According to BEEF-vdW on rescaled rev-vdW-DF2 geometries, Ir in place of one Mo atom 1.4 Å below the Mo(100) surface (remark: the same calculation in rev-vdW-DF2 missed its lab check on pure metals) has an E_sub (Ir replacing Mo, solid Ir and Mo as references) of 0.22 eV and a segregation energy E_seg with respect to the same type of site at a depth of 4.6 Å (negative if this site is favoured) of 0.14 eV.
According to r2SCAN meta-GGA, substitutional Ga on the W site in amorphous W₅₀Si₂₀N₃₀ (average over sites) (remark: not checked against measurements; a learned potential made the glass; the glass settled further at some sites) has an E_sub with μ_Ga and μ_W set to the bulk elements of 0.98 eV.
According to BEEF-vdW on rescaled rev-vdW-DF2 geometries, substitutional Pd at a site 4.6 Å below the Ru(10-10) surface (remark: the same calculation in rev-vdW-DF2 missed its lab check on pure metals) has an E_sub (Pd replacing Ru, solid Pd and Ru as references) of 0.52 eV.
At the PBEsol on r2SCAN geometries level, substitutional In on the Pd site in amorphous Pd₈₀Si₂₀ (average over sites) (remark: not checked against measurements; a learned potential made the glass) shows an E_sub with μ_In and μ_Pd set to the bulk elements of -0.18 eV.
At the RPBE on r2SCAN geometries level, substitutional Pd on the Ta site in amorphous Ni₅₀Ta₅₀ (average over sites) (remark: not checked against measurements; a learned potential made the glass; only 2 sites gave a value) shows an E_sub with μ_Pd and μ_Ta set to the bulk elements of -0.48 eV.
At the RPBE on r2SCAN geometries level, K on Zr's site in amorphous Ru50Zr50 (mean over sites) (remark: not checked against measurements; a learned potential made the glass; only 1 site gave a value) shows an E_sub with μ_K and μ_Zr set to the bulk elements of 4.46 eV.
According to RPBE on rescaled rev-vdW-DF2 geometries, a single Rh-for-Si substitution 3.1 Å beneath the terminating Ni layer of δ-Ni₂Si(100) (lattice constants ordered b < a < c) (remark: the same calculation in rev-vdW-DF2 missed its lab check on pure metals; the clean slab may be magnetic; a whole plane shifted sideways, so it may depend on the slab's size) has an E_sub (Rh replacing Si, solid Rh and Si as references) of 2.25 eV.
At the RPBE on r2SCAN geometries level, substitutional Pd on the Mo site in amorphous Mo₂C (average over sites) (remark: not checked against measurements; a learned potential made the glass) shows an E_sub with μ_Pd and μ_Mo set to the bulk elements of 0.59 eV.
At the rev-vdW-DF2 level, Ir_Ti in Ti₅Si₃(0001) (Si/Ti-terminated, site depth 5.1 Å) (remark: this method missed its lab check on pure metals) shows an E_sub (Ir replacing Ti, solid Ir and Ti as references) of 0.40 eV.
At the PBEsol on r2SCAN geometries level, substitutional P on the Nb site in amorphous NbN (average over sites) (remark: not checked against measurements; a learned potential made the glass) shows an E_sub with μ_P and μ_Nb set to the bulk elements of 2.87 eV.
According to PBEsol on r2SCAN geometries, In on W's site in amorphous Ru46W28N26 (mean over sites) (remark: not checked against measurements; a learned potential made the glass; only 2 sites gave a value) has an E_sub with μ_In and μ_W set to the bulk elements of 1.59 eV.
According to r2SCAN+rVV10 on rescaled rev-vdW-DF2 geometries, H_Rh in the outermost atomic layer of Rh(110) (H sitting off-center within the vacancy, E_f of the vacancy included) (remark: the same calculation in rev-vdW-DF2 missed its lab check on pure metals) has an E_f(H_Rh) with μ_H = ½ E(H₂, g) and μ_Rh from bulk Rh of 0.05 eV and a segregation energy E_seg with respect to the same type of site at a depth of 5.2 Å (negative if this site is favoured) of -1.50 eV.
At the r2SCAN+rVV10 on rescaled rev-vdW-DF2 geometries level, S in place of one Si atom 5.0 Å below the Ni/Si-terminated NiSi(010) surface (axes b < a < c) (remark: the same calculation in rev-vdW-DF2 missed its lab check on pure metals) shows an energy to replace one silicon atom with sulfur, using gaseous H₂S minus H₂ as the source and solid silicon as the sink of 1.00 eV.
At the rev-vdW-DF2 level, As in place of one Si atom in the top plane of the Co/Si-terminated CoSi2(110) surface (remark: this method missed its lab check on pure metals) shows an E_form(As_Si) with respect to AsH₃(g) − 3/2 H₂(g) and solid Si of -1.15 eV and a segregation energy E_seg with respect to the same type of site at a depth of 3.8 Å (negative if this site is favoured) of -1.14 eV.
At the r2SCAN+rVV10 on rescaled rev-vdW-DF2 geometries level, Ir in place of one Si atom 1.4 Å below the Si-terminated NiSi2(111) surface (remark: the same calculation in rev-vdW-DF2 missed its lab check on pure metals) shows an E_sub (Ir replacing Si, solid Ir and Si as references) of 0.36 eV and a segregation energy E_seg with respect to the same type of site at a depth of 4.6 Å (negative if this site is favoured) of 0.29 eV.
According to r2SCAN+rVV10 on rescaled rev-vdW-DF2 geometries, Rh in place of one Ti atom 0.2 Å below the TiN(100) surface (remark: the same calculation in rev-vdW-DF2 missed its lab check on pure metals) has an E_sub (Rh replacing Ti, solid Rh and Ti as references) of 4.66 eV and a segregation energy E_seg with respect to the same type of site at a depth of 4.2 Å (negative if this site is favoured) of -1.16 eV.